Computed values

[GGA-PBEsol] Al2RbCsS4 in #5, uniaxially strained by -2% along [010]: minimum optical phonon frequency ω_min at the Γ point (imaginary modes negative) = 32.15 cm⁻¹, average ε∞ = 3.615, orientationally averaged refractive index in the long-wavelength limit = 1.901
[vdW-DF-cx] Co6NbTa in #225: minimum optical phonon frequency ω_min at the Γ point (imaginary modes negative) = 96.32 cm⁻¹
[r2SCAN meta-GGA] SrAuAs in P-6m2, on the lattice of SrAuP: minimum optical phonon frequency ω_min at the Γ point (imaginary modes negative) = 49.16 cm⁻¹
[rVV10] Sn3O4 in P21/c: minimum optical phonon frequency ω_min at the Γ point (imaginary modes negative) = 70.40 cm⁻¹
[PET-MAD-S 1.6 (machine-learned potential)] Ag2CuAu3 in #12: minimum optical phonon frequency ω_min at the Γ point (imaginary modes negative) = 59.77 cm⁻¹
[GGA-PBEsol] Ga2Ag2STe3 in #5, 1.5 GPa: minimum optical phonon frequency ω_min at the Γ point (imaginary modes negative) = 21.44 cm⁻¹
[EAM (force field)] TaCo2Al in Fm-3m, -2.25% biaxial strain in the (001) plane: minimum optical phonon frequency ω_min at the Γ point (imaginary modes negative) = 175.8 cm⁻¹
[SevenNet-0 (machine-learned potential)] Sn3AlC3N in #6: minimum optical phonon frequency ω_min at the Γ point (imaginary modes negative) = 95.58 cm⁻¹